When Ca$_{3}$RuO$_{6}$ [#12] is calculated with MACE-MPA-0 (machine-learned potential), the lowest Γ-point phonon frequency excluding acoustic modes (imaginary reported as negative) is 69.20 cm⁻¹.